Computed values

Task: estimate the PBEsol result for the band of the antisymmetric Si-O stretch of O bonded to two Si (one mode per cell) at the reacting site after the step O-H* + SiMe3(NC4H8) → O-SiMe2(NC4H8)* + CH4 on α-cristobalite SiO2(101) with 4.9 single silanols per nm² (1.6 nm² cell) (remark: not checked against measurements; the product may have lower forms; rough, from few k-points).
Answer: infrared intensity (per cell, summed over both in-plane directions) 130 km/mol

Q: What does HSE06 give for an O dangling bond (backed by one Ge) with F in place of the O near the interface of GeO2 on Ge(001) (model 2) (4.3 Å into the amorphous GeO2 from interface 2) (remark: one site in one model)?
A: The net spin moment (charge state 0) is 0.00 μB, the length of the F atom's shortest bond, to Ge (charge state 0) is 1.713 Å and the intrinsic atomic orbital (IAO) charge of the F atom (charge state 0) is -0.53 e.

Q: What does ωB97M-V//ωB97X-D3(BJ) give for gaseous Cr(C2H4)(CO)3 (name: tricarbonyl(ethylene)chromium) (remark: not checked against measurements)?
A: The adiabatic electron affinity is 1.49 eV.

Task: estimate the PBEsol result for an isolated W adatom on strained Pt(111) (in-plane εxx = εyy = −3%) (remark: not checked against measurements).
Answer: hopping diffusion barrier in the easiest direction 0.152 eV and barrier for exchange with a surface atom 0.968 eV

Q: What does harmonic transition-state theory on RPBE//rev-vdW-DF2 give for HI* → H* + I* on mixed Ni/Si-terminated NiSi(111), I-precovered at 6.0 per nm² (1.16 nm² cell) (remark: the surface itself rearranges; the layer rearranges into a higher form than its reference, and a lower one may exist)?
A: The log10 of the backward rate constant in s⁻¹ (300 °C, per site at unit coverages) is 5.5.

Q: What does PBEsol (partly with r2SCAN force constants) + T-matrix and Boltzmann transport give for Fe on In's site in bixbyite In2O3 (space group Ia-3) (S6-symmetric In site, charge +1, 4 unpaired electrons, no free-carrier scattering, 1e20 defects/cm³) (remark: the same calculation in r2SCAN missed its lab check on dopants that give free carriers; the defect's scattering is probably a little low; leaves out scattering by the defect's spin or reorientation; the change in the bonds probably reaches beyond the atoms calculated)?
A: The reduction of the lattice thermal conductivity at 300 K is 13 % and the added thermal resistivity at 300 K is 12 m K/kW.

Task: estimate the HSE06 result for Ba,Ta-codoped polar orthorhombic ZrO2 (Pca2₁) with 6.25% Ba and 12.5% Ta on the cation sites (stress-free, one quasi-random Zr26Ta4Ba2O64 cell) (remark: not checked against measurements).
Answer: calculated band gap (counting any defect levels) 4.73 eV

Q: What does HSE06 give for a complex of C replacing O and an O vacancy (C_O–V_O) in alpha-Al2O3 (net spin 0 μB at charge +2 and 1 μB at charge +1, in a metastable form at charge +1) (remark: it has rearranged away from the named sites; a lower electronic state was found; the carrier changes its orbital on the way; from an extrapolated curve; such barriers missed their lab check, and real ones can be far lower)?
A: The classical capture barrier from the configuration-coordinate curves (hole capture at charge +1) is 0.35 eV.

Q: What does PBEsol on r2SCAN geometries give for Be replacing Al (Be_Al) in Al2Pt (space group Fm-3m, #225) (remark: not checked against measurements)?
A: The solution energy (against bulk Be and bulk Al) is 1.22 eV.

Q: What does PBEsol ΔSCF on HSE06 geometries give for a Si atom (bonded to 3 O at 1.61 to 1.65 Å and 1 C at 1.82 Å; 1.3 Å from the defect's centre; 0.4 Å into the amorphous SiO2 from the interface) at a Si vacancy (charge -2; 0.7 Å into the 4H-SiC from the interface) in a stack of heterostructure of SiO2 on 4H-SiC with (11-20) substrate orientation (remark: atoms' shifts narrowly missed their lab check; one small model of the interface; atoms move off their sites; not converged with the cell's size; the frozen core made Si's shifts 12% too large in test molecules)?
A: The core-level Si 2p binding-energy shift (relative to the same atom without the defect) is -0.10 eV, the initial-state part of the Si 2p shift (relative to the same atom without the defect) is -0.64 eV and the final-state (screening) part of the Si 2p shift (relative to the same atom without the defect) is 0.54 eV.

Q: What does ωB97M-V/C-PCM//B3LYP-D4 with no outer waters give for the reaction of [Ti(H2O)6]³⁺ with NO3⁻ in water to give [Ti(NO3)(H2O)5]²⁺ and H2O (ligand, in any protonation state: nitrate) (remark: the same calculation in ωB97M-V/SMD missed its lab check)?
A: The log10 of the binding constant at 25 °C is 11.4.

Q: What does DD-RSH-CAM give for Pd replacing Al (Pd_Al) in zinc-blende AlP (remark: less sure for a partly filled d or f shell)?
A: The transition level above valence band (+1/0) is 0.59 eV, the transition level below conduction band (+1/0) is 1.90 eV, the transition level above valence band (0/-1) is 1.18 eV, the transition level below conduction band (0/-1) is 1.31 eV, the transition level above valence band (-1/-2) is 2.12 eV and the transition level below conduction band (-1/-2) is 0.37 eV.

Q: What does RPBE-D3(0) on r2SCAN+rVV10 geometries give for one H atom on free-standing monolayer h-BN with a six-atom hole (one ring) whose 6 rim atoms each carry one H (remark: barely checked against measurements)?
A: The binding energy (at its deepest site, against the free atom, positive if bound) is 0.54 eV, the energy relative to ½ H2 (at its deepest site) is 1.74 eV and the energy relative to an adatom on the pristine sheet (at its deepest site) is -0.49 eV.

Task: estimate the PBEsol on HSE06 geometries result for a complex of Ge replacing Ga and Li replacing Ga (Ge_Ga–Li_Ga) in wurtzite GaN (charge +1, spin 1, about C1 symmetry, nucleus: Ga with 4 N at 1.92 to 1.95 Å, 3.88 Å from the atom with the most spin).
Answer: quadrupole coupling eQVzz/h of ⁶⁹Ga 9.17 MHz and net spin on the atom (in its Voronoi cell) -0.002 electrons

Q: What does r2SCAN give for an As interstitial (As_i) in 4H-SiC (4H polytype, charge +5)?
A: The on-site force constant of As (softest direction) is 28.1 eV/Å², the on-site force constant of As (intermediate direction) is 28.8 eV/Å² and the on-site force constant of As (stiffest direction) is 30.4 eV/Å².

Task: estimate the optB86b-vdW on r2SCAN geometries result for Mn replacing Ta (Mn_Ta) in TaN (space group P-6m2, #187) (remark: not checked against measurements).
Answer: solution energy (against bulk Mn and bulk Ta) 2.21 eV